Within r²SCAN, Hf2CuZn3 (No. 69) is found to have a volume of 16.1 Å³ per atom. Y2RhAs2 (No. 194) was studied in r²SCAN, where its volume equals 21.9 Å³ per atom. Within r²SCAN+rVV10, AcSBr (P21/c) is found to have a volume of 32.2 Å³ per atom. Ag3Sn5P6 (No. 217) was studied in r²SCAN, where its volume equals 23.3 Å³ per atom. Within r²SCAN+U, BaCu(SO4)2 (P-1) is found to have a volume of 12.7 Å³ per atom. CsCuF4 (No. 140) was studied in r²SCAN, where its volume equals 19.7 Å³ per atom. Within r²SCAN, Cu6TiMoSe8 (No. 111) is found to have a volume of 21.9 Å³ per atom. Mn22GaC6 (No. 2) was studied in r²SCAN, where its volume equals 10.7 Å³ per atom.